Within HSE06 on r2SCAN geometries, an O atom (neighbours Ga at 1.78 Å (which has 5 O), Ga at 1.78 Å (4 O); 3.88 Å from the defect) at an O vacancy (charge 0; the missing O was bonded to 2 In and 2 Ga; nearest metals Ga at 1.0 Å, Ga at 2.2 Å, In at 2.2 Å, In at 2.8 Å and Ga at 3.2 Å) in non-crystalline In-Ga oxide of metal composition In:Ga = 1:5 (remark: such values missed their lab check; a learned potential made the glass) is found to have a ¹⁷O quadrupole coupling constant (C_Q) of -5.65 MHz and an EFG asymmetry parameter η of 0.75.
The Ta_Hf-Y_Zr associate in ordered Hf0.5Zr0.5O2 (space group Pc) (polar orthorhombic phase, Hf and Zr in alternate (001) planes, charge +1, spin 1/2, about C1 symmetry, nucleus: Hf with 7 O at 2.05 to 2.21 Å, 2.16 Å from the atom with the most spin) was studied in r2SCAN on HSE06 geometries (remark: a lower, rearranged state exists), where its local spin population from Voronoi analysis equals -0.016 electrons.
Within r2SCAN on r2SCAN+rVV10 geometries, the adsorbed product of the step Sn(NMe2)4 → Sn(NMe2)3* + NMe2* on p(2×2) asymmetric-dimer reconstruction of clean Ge(100) (coverage 0.78 per nm²) (remark: the product may have lower forms) is found to have an adsorbate-induced vacuum level shift relative to the adsorbate-free surface of -1.42 eV.
interstitially incorporated Zn in amorphous Ir45Ta55 (relaxed from the largest voids, mean over sites) was studied in RPBE on r2SCAN geometries (remark: the same calculation in r2SCAN missed its lab check; a learned potential made the glass; other atoms move most in some hops; single hops understate the barrier to diffusion), where its lowest hopping barrier (single jump) equals 1.32 eV.
the cleavage of the W–O bond by H2O2 (O–O bond retained) in water for the WO2(OH)-OWO2OH cluster model of WO3 (3 further explicit waters, etchant at 1 mol/L, an alternative to the lowest path found, a path on which the metal first binds the new group) was studied in PBE0-D3(BJ)/SMD//B3LYP-D4 (remark: this method missed its lab check; the metal has fewer neighbors than in many solids, so may react far more easily than its film; the metal may hold too few waters; ωB97M-V's barriers on metals are below measured ones; forms with a further bridge, which can be much lower, were left out), where its Gibbs free energy of activation ΔG‡ at 25 °C for the greatest climb from the reactants or any previously reached minimum equals 67.3 kJ mol⁻¹.
the gas-phase protolysis Ga(CH3)2Cl + HCl → Ga(CH3)Cl2 + CH4 was studied in transition-state theory with Eckart tunneling on ωB97M-V//ωB97X-D3(BJ) (remark: this method missed its lab check on rates), where its log₁₀ reaction probability per collision (100 °C, high-pressure limit) equals -9.7, its log₁₀ reaction probability per collision (200 °C, high-pressure limit) equals -8.5, its log₁₀ reaction probability per collision (300 °C, high-pressure limit) equals -7.6 and its log₁₀ reaction probability per collision (400 °C, high-pressure limit) equals -7.0.
the reaction SiH2F2* → SiH2F* + F* on Co/Si-terminated CoSi2(110) was studied in harmonic transition-state theory on optB88-vdW//rev-vdW-DF2 (remark: the same calculation in rev-vdW-DF2 missed its lab check on barriers; a lower path, on which other bonds change too, may exist; it probably has a faster way to split; a reactant or product has no intact minimum), where its log10 of the reverse reaction rate per site in s⁻¹ at unit coverages and 300 °C equals 0.6.
Within rev-vdW-DF2, ZnCl2 on Zn/Ru(0001) at an Zn precoverage of 15.7 atoms/nm² (1.02 nm² cell) (remark: this method missed its lab check on clean surfaces; an adsorbed state may be short-lived) is found to have a change in adsorption energy relative to the clean surface (positive = weaker binding) of 1.02 eV.